Calculated properties

Within optB86b-vdW, Ag3TiAl4 [P4/mmm] (on the lattice of Ag3CoAl4) is found to have a computed band gap Eg of 0.0 eV.